Calculated properties

When the reaction 2 Ni(CH2CHCH2)2(g) + 3 Al(CH3)3(g) → Ni2Al3(s) + 4 CH3CHCH2(g) + 13/4 C2H4(g) + 5/2 CH4(g) is calculated with CCSD(T) with measured sublimation enthalpies and rev-vdW-DF2's formation energy of the solid, the ΔHr at 298 K is -4.34 eV.
We ran LAK on r2SCAN geometries on an O atom (bonded to 2 In and 1 Zn; to 2 In and 2 Zn without the defect; 2.83 Å from the defect) at an O vacancy holding one H (charge +1; as H on metal; the missing O was bonded to 3 In and 1 Zn; nearest metals Zn at 1.8 Å, In at 2.2 Å, In at 2.3 Å, In at 2.8 Å and In at 2.9 Å) in amorphous In-Zn-O with In:Zn = 1:1 (remark: such values missed their lab check; a learned potential made the glass) and found that its oxygen-17 quadrupolar coupling C_Q is -4.57 MHz.
When parallel bilayer CaI2 with AbC BcA stacking (sites lettered from the bottom, anions in capitals) is calculated with HSE06-D3(BJ) on r2SCAN+rVV10 geometries (remark: not checked against measurements; sensitive to the layer spacing, which this method didn't relax), the total energy relative to the AbC AbC-stacked bilayer is 6.42 meV per unit cell.
When an extra La atom in amorphous CaMgSi2O6 (charge +3, Fermi level at mid-gap, mean over cells' lowest sites) is calculated with DD-PBE0 on r2SCAN geometries (remark: not checked against measurements; a learned potential made the glass), the solution energy referenced to the isolated La atom is -9.55 eV.
We ran a mean-field microkinetic model on rev-vdW-DF2 (worse than guessing on published processes) on thermal ALD of Ni on Ni(111) using Ni(CO)4 and H2 (doses: 10 Pa for 2 s then 100 Pa for 10 s, with 5 s purges) (remark: this model missed its lab check; may miss an oxide, with no Hubbard U; the model has no sink for the precursor's carbon, so any that stays limits growth; unlimited, CVD-like growth from an endless supply of gas) and found that its net Ni growth per cycle at 100 °C is 3.4 atoms/nm² and its net Ni growth per cycle at 400 °C is 160000 atoms/nm².
When an In atom (bonded to 5 O; to 6 O without the defect; 2.29 Å from the defect) at an O vacancy holding one H (charge +1; as H on metal; the missing O was bonded to 1 In, 1 Ga and 1 Zn; nearest metals Ga at 1.7 Å, Zn at 1.8 Å, In at 2.3 Å, Zn at 3.4 Å and In at 3.5 Å) in amorphous indium gallium zinc oxide with an atomic ratio of In:Ga:Zn = 5:1:3 is calculated with DFT (r2SCAN) (remark: such values missed their lab check, which had only other elements; a learned potential made the glass), the quadrupole coupling constant C_Q of ¹¹⁵In is 265 MHz and the η (EFG) is 0.68.
When the reaction Ni(CH2CHCH2)(Cp)* → Ni(CH2CHCH)(Cp)* + H* on Al-terminated NiAl(100) is calculated with RPBE//rev-vdW-DF2 (remark: this method puts whole depositions too far uphill), the ΔE_rxn (species adsorbed separately) is -0.36 eV.
When Al_Hf near the a-HfO2/a-SiO2 interface (0.2 Å into the amorphous HfO2 from interface 2, at a site bonded to 7 O) is calculated with TASK (remark: one site in one model; shallow levels aren't counted), the stable charge state at the a-HfO2 VBM is 0.00 e and the thermodynamically stable charge state for EF at the a-HfO2 CBM is -1 e.
When a two-dimensional TiOF2 monolayer with the NbOI2-type lattice (in a form with no polar shift, on the polar form's lattice) is calculated with DFT-LDA (remark: not checked against measurements; the polar form is unstable), the energy relative to the polar phase is 119.32 meV per 8-atom cell.
When Ti on the Nb site (TiNb) in diniobium nitride (Nb2N) in P-31m (rich limits set by the pure elements or spontaneous vacancies, ignoring other compounds) is calculated with optB86b-vdW on r2SCAN geometries (remark: not checked against measurements), the solution energy of Ti under Nb-rich conditions, relative to bulk Ti is -0.73 eV and the solution energy of Ti under N-rich conditions, relative to bulk Ti is -2.30 eV.
When the ligand transfer F* + Zn(C2H5)2 → C2H5* + ZnF(C2H5), which hands C2H5 to a top Al atom (originally bonded to 5 F) on α-AlF3(01-12) (CN = 5 site) (1.92 nm² cell) is calculated with r2SCAN+rVV10 (remark: this method missed its lab check on barriers; a lower path may exist), the barrier height measured from the adsorbed state is 0.67 eV, the transition-state energy relative to the separated reactants is -0.76 eV and the reverse barrier height referenced to the adsorbed products is 0.04 eV.
When the band of the antisymmetric C-H stretch of CH3 bonded to N (the lower in wavenumber of 2 such; 7 modes per cell) at the reacting site before the step O-Mo(NMe2)3* → O-MoH(NMe2)2* + MeN=CH2 (earlier: Mo(NMe2)4 binds at O-H and loses NMe2 as HNMe2) on α-cristobalite SiO2(101) slab bearing 4.9 single silanols (≡Si-OH) per square nanometer of surface (1.6 nm² cell) is calculated with r2SCAN+rVV10 (remark: such values missed their lab check in r2SCAN+rVV10), the harmonic band position averaged over modes with intensities as weights is 3018 cm-1, the anharmonic frequency (Morse estimate) is 2862 cm-1 and the harmonic vibrational frequency upon H-to-D isotopic substitution is 2236 cm-1.
When the gas-phase reaction [Ca(Me-amd)2]2 → 2 Ca(Me-amd)2 (Me-amd: N,N'-dimethylacetamidinato) is calculated with a collision-limit estimate on ωB97M(2)//PBE0-D3(BJ) (remark: not checked against measurements), the upper bound on log10(k∞/s⁻¹) at 200 °C is -1.3, the upper bound on log10(k∞/s⁻¹) at 300 °C is 2.2 and the upper bound on log10(k∞/s⁻¹) at 400 °C is 4.7.
We ran LC-ωPBE-D3(BJ)/SMD//B3LYP-D4 on aqueous Ge-O scission with H3PO4 as the etching species (Ge(OH)-OGeOH cluster for GeO) (3 further explicit waters, etchant at 1 mol/L, associative path) (remark: this method missed its lab check; in ωB97M-V/SMD it lies below a neighboring minimum, so is no barrier from that side) and found that its Gibbs free energy of the second transition state (H transfer) relative to the separated reactants at 25 °C is -21.6 kJ mol⁻¹.
When a surface Ga atom (bonded to 4 O, and to N of the adsorbate; 0.8 Å below the adsorbate-free surface's top heavy atom) beside intact adsorbed Hf(NEtMe)4 on amorphous InGaZnO4 with 6.9 OH per nm² (coverage 0.43 per nm²) is calculated with r2SCAN ΔSCF on r2SCAN+rVV10 geometries (remark: its lab check passed, but had no case like this; one small patch, and a learned potential made the glass; the surface is metastable, as it has a lower form; its calibration, in a metal, may not carry over; at best metastable, as a reacted form is lower), the Ga 2p3/2 core ionization energy (relative to the vacuum level of the surface with no adsorbate, calibrated using one experimental peak) is 1121.77 eV.
When Si3H8* → SiH3SiH2* + SiH3* on Si-terminated TaSi2(10-12) with 11.8 preadsorbed Si atoms/nm² (1.53 nm² cell) is calculated with optB88-vdW//rev-vdW-DF2 (remark: not checked against measurements), the ΔE_rxn (species adsorbed separately) is -1.27 eV.